| formula | symmetry | system | method | remark | net spin moment [μB per atom] | expt. |
|---|---|---|---|---|---|---|
| MnCoFe2Ni2 | No. 10 | constrained to the MnCoPt2Ni2 lattice | HSE | - | 2.36 | - |
| NiO | I4/mmm | spins parallel | DFT-LDA | - | 0.00 | - |
| Sc3CoPt2 | No. 123 | biaxial ε∥ = -1.5%, (001) plane | OFR2 | doubtful | 0.11 | - |
| ScCr2Ge2 | No. 139 | (001) biaxial strain, ε∥ = -1.5%, ε⊥ = 0 | SOGGA | - | 0.00 | - |
| rutile MoO2 | - | biaxial ε∥ = +1.5%, (110) plane | TM | - | 0.67 | - |
| MnFeCo3PtNi2 | No. 10 | - | HSE | - | 1.77 | - |
| RhNi2Sn | P4/mmm | - | GGA-PBEsol | - | 0.11 | - |
| PtNi7 | No. 187 | - | BLYP | - | 0.58 | - |
| Mn2O3 | R-3c | - | GGA-PBEsol | - | 0.00 | - |
| Sr2RhFeGe2 | P-4m2 | on the lattice of Sr2RhFeSi2 | r²SCAN | - | 0.38 | - |
| rhombohedral LaFeO3 | No. 167 | +1% [11-20] uniaxial strain | GGA-PBEsol | doubtful: the cells may differ in a second way, such as a distortion that only some of them made, so their differences needn't come from the stated change | 0.59 | unstrained LaFeO3 (orthorhombic perovskite, Pnma): saturation moment per atom 0.0088 μB (single crystal, in a saturating field, weak ferromagnetic moment of canted antiferromagnet, bulk) |
| RuAg7 | No. 139 | - | r²SCAN | - | 0.00 | - |
| MnFe4Pd2Ni | No. 123 | +2.4% strain along [100], no Poisson relaxation | GGA-PBEsol | - | 1.94 | - |
| Ni3Co7 | C2/m | on the lattice of Ni3Cu7 | r²SCAN | - | 1.51 | - |
| bcc Co | - | - | DFT-LDA | - | 1.65 | saturation moment per atom 1.41 μB (bcc) |
| CsNpAgS3 | No. 63 | biaxial ε∥ = +1.2%, (001) plane | vdW-DF2 | - | 0.50 | - |